DFT results

According to DFT-HSE06, titanium substituting for germanium in alpha-quartz germanium dioxide (P3₁21, No. 152) (charge +1, spin 1/2, about C1 symmetry, nucleus: Ge with 4 O at 1.73 to 1.75 Å, 3.64 Å from the atom with the most spin) (remark: a lower, rearranged state exists; the isotropic part lacks core polarization) has a smallest-magnitude principal value of the ⁷³Ge hyperfine tensor of 0.95 MHz, an intermediate-magnitude principal value of the ⁷³Ge hyperfine tensor of 1.10 MHz and a ⁷³Ge principal hyperfine coupling constant (largest in magnitude) of 1.13 MHz.

At the DFT-HSE06 level, a phosphorus-vacancy complex (P(Ge)–V(Ge)) in germanium (at the measured lattice, charge 0, spin 1/2, about Cs symmetry, nucleus: Ge with 3 Ge at 2.46 to 2.48 Å, with the most spin) (remark: probably depends on the cell's size; sensitive to the k-mesh; rough, as it's sensitive to the k-mesh; the isotropic part lacks core polarization) shows a smallest-magnitude principal value of the ⁷³Ge hyperfine tensor of -160 MHz, an intermediate-magnitude principal value of the ⁷³Ge hyperfine tensor of -160 MHz and a ⁷³Ge principal hyperfine coupling constant (largest in magnitude) of -207 MHz.

At the DFT-HSE06 level, Mn on Si's site in zinc-blende SiGe (F-43m) (an ordered alloy, charge +1, spin 1, about Td symmetry, nucleus: Ge with 3 Si at 2.39 Å and 1 Mn at 2.51 Å, 2.51 Å from the atom with the most spin, mean of 4 alike) (remark: may be spin-contaminated; the isotropic part lacks core polarization) shows a smallest-magnitude principal value of the ⁷³Ge hyperfine tensor of 11.4 MHz, an intermediate-magnitude principal value of the ⁷³Ge hyperfine tensor of 11.4 MHz and a ⁷³Ge principal hyperfine coupling constant (largest in magnitude) of 30.9 MHz.

At the DFT-HSE06 level, Ge on La's site in hexagonal La2O3 (P-3m1) (charge 0, spin 1/2, about C3v symmetry, nucleus: Ge with 4 O at 1.89 to 1.93 Å, part of the defect and with the most spin) (remark: this charge is never the stable one; the isotropic part lacks core polarization) shows a smallest-magnitude principal value of the ⁷³Ge hyperfine tensor of -696 MHz, an intermediate-magnitude principal value of the ⁷³Ge hyperfine tensor of -696 MHz and a ⁷³Ge principal hyperfine coupling constant (largest in magnitude) of -734 MHz.

At the DFT-HSE06 level, F on O's site next to Ge on Zr's site in monoclinic ZrO2 (P21/c) (charge 0, spin 1/2, on the O site with 3 Zr at a mean 2.09 Å, about C1 symmetry, nucleus: Ge with 4 O at 1.83 to 2.23 Å, part of the defect and with the most spin) (remark: this charge is never the stable one; the isotropic part lacks core polarization) shows a smallest-magnitude principal value of the ⁷³Ge hyperfine tensor of -1109 MHz, an intermediate-magnitude principal value of the ⁷³Ge hyperfine tensor of -1110 MHz and a ⁷³Ge principal hyperfine coupling constant (largest in magnitude) of -1151 MHz.

According to DFT-HSE06, the germanium-copper pair (Ge(Si)–Cuᵢ) in α-quartz silica (charge 0, spin 1/2, about C1 symmetry, nucleus: Ge with 4 O at 1.76 to 2.09 Å and 1 Cu at 2.33 Å, part of the defect, 2.33 Å from the atom with the most spin) (remark: this charge is never the stable one; the isotropic part lacks core polarization) has a smallest-magnitude principal value of the ⁷³Ge hyperfine tensor of -428 MHz, an intermediate-magnitude principal value of the ⁷³Ge hyperfine tensor of -430 MHz and a ⁷³Ge principal hyperfine coupling constant (largest in magnitude) of -460 MHz.